First-principles data

## CdP2 [Pna21], at 3 GPa
TASK results
hole effective mass (harmonic mean over directions): 0.535 m_0

## orthorhombic Cs3H4LiPd2 [Amm2]
DFT (r2SCAN) results
remark: doubtful
hole effective mass (harmonic mean over directions): 1.047 m_0

## rhombohedral In2MgO6Si [R-3]
r²SCAN+rVV10 results
hole effective mass (harmonic mean over directions): 2.162 m_0

## Ge4H11NO2Te [Pmn21]
TASK results
hole effective mass (harmonic mean over directions): 2.730 m_0

## tetragonal carbon ditelluride [P42/mnm]
GLLB-SC results
hole effective mass (harmonic mean over directions): 0.720 m_0

## rhombohedral AsGa3N2 [R32]
r²SCAN+rVV10 results
hole effective mass (harmonic mean over directions): 1.800 m_0

## triclinic C10H7As3 [P-1]
rVV10 results
hole effective mass (harmonic mean over directions): 1.062 m_0
isotropic shear modulus μ (Hill approximation): 3.81 GPa
E_Hill: 10.32 GPa
ν_VRH: 0.352

## trigonal O9Sr3Ti2Zr [P-3m1]
AM05 results
hole effective mass (harmonic mean over directions): 1.172 m_0